r2SCAN meta-GGA gives AgNiP (space group P-6m2) a formation energy from the elements of -0.04 eV per atom.
HSE06 hybrid DFT gives calcium trisulfide (CaS₃) (space group Aea2, no. 41) a formation energy from the elements of -1.04 eV per atom.